## TaVWN3 (tantalum vanadium tungsten nitride) (Amm2, #38), at 1.5 GPa
r²SCAN results
D(E) averaged from about 0.2 eV below to about 0.2 eV above EF: 0.412 states/eV per atom

## NbW2MoS8 (Pmm2)
SCAN results
remark: doubtful: it includes the strain energy of another functional's geometry
ΔEf: -0.93 eV atom⁻¹

## BaAl2 intermetallic (Fd-3m, #227)
r²SCAN results
remark: without LO-TO splitting
highest optical phonon frequency at Γ: 240 cm⁻¹

## beta-CoAl, +1% biaxial strain in the (001) plane
LDA results
lowest optical-branch frequency at the BZ center (negative for an imaginary mode): 337.6 cm⁻¹

## CsKFCl (P4/mmm, #123)
PET-MAD-S 1.6 (machine-learned potential) results
arithmetic mean of the Voigt and Reuss shear moduli: 9.00 GPa
aggregate Young's modulus Y (VRH): 23.25 GPa
elastic stiffness coefficient c11: 26.42 GPa
elastic stiffness coefficient c12: 16.13 GPa
elastic stiffness coefficient c13: 7.79 GPa
elastic stiffness coefficient c33: 54.75 GPa

## RuNiCl6 (ruthenium nickel chloride), atomically thin sheet
GGA-PBEsol results
electron affinity (EA): 5.86 eV

## w-BN (P63mc, #186), +2.4% uniaxial strain along [1-100]
PET-OMAD-S (machine-learned potential) results
energy relative to the unstrained structure: 8.581 meV/atom
tension-positive uniaxial stress: 19.33 GPa

## PtSSe (P1, #1)
PET-OMat-S (machine-learned potential) results
remark: doubtful: it includes the strain energy of another functional's geometry
ΔEf: -0.35 eV atom⁻¹